Task: estimate the optB88-vdW//r2SCAN+rVV10 result for TiI4 adsorbed on a full inhibitor layer of aniline (bound by aniline → C6H6N* + ½ H2; 1.9 per nm²) on clean (0001) surface of ruthenium (1.57 nm² supercell) (remark: not checked against measurements).
Answer: molecular adsorption energy (negative if bound) -2.90 eV

Task: estimate the rev-vdW-DF2//r2SCAN+rVV10 result for the reaction O-H* + Ru(cymene)(chd) → O-Ru(cymene)(chd·H)* (Ru(cymene)(chd) = (1,3-cyclohexadiene)(p-cymene)ruthenium) on TiN(111) surface with a full O monolayer at bulk-continuation N sites, one in three O present as O-H (0.93 nm² supercell) (remark: r2SCAN+rVV10 missed its lab check on barriers; a higher saddle may lie on the way; crowded by its periodic images).
Answer: activation barrier (from the adsorbed state) 1.32 eV and transition-state energy (relative to the separated reactants) 0.14 eV

Q: What does r2SCAN+rVV10 give for the reaction Ru(dmpd)* + H2 → RuH(dmpd)* + H* (with that H on an atom that held the fragment) on methylated amorphous SiO2 (a model of SiOCH), with 2.8 Si-CH3 and 1.4 OH per nm², carrying the product of O-H* + Ru(dmpd)2 → O-Ru(dmpd)* + Hdmpd (1.45 nm² supercell) (remark: one patch of a glass that a learned potential made; the precursor's own reaction is doubtful; the slab may have a lower form)?
A: The Bader charge of the reacting O atom at the transition state is -1.44 e and the Bader charge of the reacting Ru atom at the transition state is 0.76 e.

Task: estimate the transition-state theory on ωB97M-V//r2SCAN+rVV10 result for the reaction O-H* + HfCp(NMe2)3 → O-Hf(C5H5)(NMe2)2* + HNMe2 (HfCp(NMe2)3 = (cyclopentadienyl)tris(dimethylamido)hafnium) at a full inhibitor layer of 1,2,4-triazole (bound by triazole + OH* → C2H2N3* + H2O; 4.2 per nm²) on amorphous HfO2 with 6.7×10¹⁴ OH/cm² (cell footprint 1.19 nm², gas pressure set to 10 Pa) (remark: not checked against measurements; a surface atom is drawn up, over an unknown barrier; from a constrained structure, not a true saddle; one patch of a glass that a learned potential made; with estimated vibrations).
Answer: log10 of the net rate per site in s⁻¹, ignoring competing reactions (150 °C) -25.3, log10 of the net rate per site in s⁻¹, ignoring competing reactions (250 °C) -21.9 and log10 of the net rate per site in s⁻¹, ignoring competing reactions (350 °C) -19.5

Task: estimate the transition-state theory on r2SCAN+rVV10 result for dicarbonyl(cyclopentadienyl)(ethyl)ruthenium adsorbed on a full inhibitor layer of aniline (bound by aniline → C6H6N* + ½ H2; 5.4 per nm²), less one molecule per cell, on clean (111) surface of copper (1.48 nm² supercell) (remark: not checked against measurements; with estimated vibrations).
Answer: log10 of the rate constant of molecular desorption in s⁻¹ (150 °C) 12.5

Q: What does transition-state theory on optB88-vdW//r2SCAN+rVV10 give for the reaction [C4H10O3Si]H* + HfCp(NMe2)3 → [C4H10O3Si]Hf(C5H5)(NMe2)2* + HNMe2 (HfCp(NMe2)3 = (cyclopentadienyl)tris(dimethylamido)hafnium) at a full inhibitor layer of butyltrihydroxysilane (bound by Si(nBu)(OH)3 → SiC4H11O3* + ½ H2; 5.4 per nm²), less one molecule per cell, on clean (110) surface of tungsten (cell footprint 1.48 nm², gas pressure set to 10 Pa) (remark: not checked against measurements; a product has no bond to the surface, and might desorb; an unconfirmed saddle; the reference layer relaxed to a lower form; the separated products may be too high; with estimated vibrations)?
A: The log10 of the net rate per site in s⁻¹, ignoring competing reactions (150 °C) is -12.2, the log10 of the net rate per site in s⁻¹, ignoring competing reactions (250 °C) is -11.2 and the log10 of the net rate per site in s⁻¹, ignoring competing reactions (350 °C) is -10.5.